Simulation summary

In the lab, bulk Sc2Se3 (Fddd) shows a band gap of 2.13 eV. When a nanosheet of Sc2Se3 (space group P-3m1, #164) (1-layer slab) is calculated with HSE06+D3, the calculated minimum direct band gap is 3.016 eV.

When the (100) facet of Sn2Ag4Au3 (space group C2/m, #12) (8.9 Å thick layer) is calculated with DFT (LDA) (remark: doubtful: it includes the strain energy of another functional's geometry), the surface energy σ is 1.08 J/m^2.

We ran DFT (r2SCAN) on Pd substituting for Au in InAu2 (space group I4/mmm, #139) (1 out of 18) and found that its lattice constant a is 3.695 Å, its c-axis lattice parameter is 8.445 Å, its mean dopant–neighbour distance over the 10 closest atoms is 2.905 Å and its volume change per atom is -1.160 %.

When GaPd4La2As3 (space group P-4m2, #115) is calculated with DFT (r2SCAN), the lattice constant a is 4.351 Å and the c-axis lattice parameter is 10.31 Å.